- SmOs2B2 [Fddd]: r²SCAN ρ 12.35 g/cm³, signed distance to the hull of all other phases (positive above) -48 meV per atom, density of states at the Fermi level 0.32 per eV per atom
- WCo3 [Pm-3m]: PBE ρ 12.89 g/cm³, signed distance to the hull of all other phases (positive above) 39 meV per atom, cohesive energy (E_coh) 5.92 eV/atom, density of states at the Fermi level 0.58 per eV per atom
- NaVO3·H2O [P21]: r²SCAN ρ 2.65 g/cm³, signed distance to the hull of all other phases (positive above) 26 meV per atom, cohesive energy (E_coh) 4.65 eV/atom
- TlScTe2 [R-3m]: r2SCAN+rVV10 ρ 6.73 g/cm³, signed distance to the hull of all other phases (positive above) -50 meV per atom, cohesive energy (E_coh) 3.97 eV/atom
- Sc2Hf [Cmcm]: r²SCAN ρ 6.28 g/cm³, signed distance to the hull of all other phases (positive above) 43 meV per atom, cohesive energy (E_coh) 4.77 eV/atom, density of states at the Fermi level 1.24 per eV per atom
- Lu3Zr4Pd8 [I4/mmm]: r²SCAN ρ 10.14 g/cm³, signed distance to the hull of all other phases (positive above) 46 meV per atom, cohesive energy (E_coh) 5.34 eV/atom, density of states at the Fermi level 0.69 per eV per atom
- Pd6As2P [I4/mmm]: r²SCAN ρ 9.55 g/cm³, cohesive energy (E_coh) 4.10 eV/atom, density of states at the Fermi level 0.502 per eV per atom
- Li3AgCl4 [R3m]: r²SCAN ρ 2.03 g/cm³